Aluminum on the silicon sublattice at the Si core of a basal 90° Shockley partial in silicon carbide (space group No. 186) (4H polytype, Burgers vector 1/3⟨1-100⟩, line along ⟨11-20⟩, glide plane (0001), core structure: glide set, with the double-period reconstruction, one defect per 12.3 Å of line) was studied in r²SCAN, where its Al nearest-neighbour distance at the dislocation core (q = -1) equals 2.02 Å, its Löwdin charge on Al at the dislocation core in charge state -1 equals 0.83 e, its separation between the most favourable binding site and the centre of the dislocation core in charge state -1 equals 2.0 Å and its ΔV/V (Voronoi) of its most favorable site in the clean core (q = -1) equals 8.1 %. an extra Al atom in amorphous SiO2 of low density (charge +1, mean over cells' lowest sites) was studied in r²SCAN (remark: this method missed its lab check; the glass is a bond-switching model), where its distance from Al to its nearest neighbor equals 1.69 Å.